* NaTiAl2B4 (P63/mmc), (0001) face: r2SCAN work function Φ 2.94 eV
* Li6CuAl2 (R-3m), (21-31) face: r2SCAN work function Φ 2.96 eV
* Ti9O2N8 (P-1), (120) surface: r2SCAN work function Φ 2.83 eV
* WNiBe (Imma), (211) surface, no spin: r2SCAN work function Φ 4.44 eV